crystal & system & method & remark & change in ionization potential relative to the bare film (from the bulk VBM, averaged over both surfaces) [eV] \\
\hline
unsupported 3-cation-layer Hf0.5Zr0.5O2 (101) slab cleaved from the tetragonal P42/nmc phase & indexed on a 3.6 × 3.6 × 5.2 Å cell, Hf and Zr in alternate planes, with 4 H2O taken up on each face per 45 Å² cell & r2SCAN+rVV10 & not checked against measurements; the bare film is only metastable; it may have no barrier to the lower form; sensitive to the arrangement of H; only metastable & -1.81 \\
substrate-free ZrO2 film with a thickness of 8 cation layers, cut parallel to the (011) plane of the polar Pca21 crystal & polar axis c, 1×2 cell, with 1 × (F⁻ added on the positive face and O replaced by F on the negative face) per 76 Å² cell & r2SCAN+rVV10 & not checked against measurements; the bare film is only metastable; it may have no barrier to the lower form; only metastable & 1.12 \\